First-principles data

Calculations on WNbC2 (R3m) with TM yield a cell volume per atom of 10.8 Å³/atom.
With WC, we obtain for BaSrMo2O8 (I-4m2) a cell volume per atom of 17.9 Å³/atom.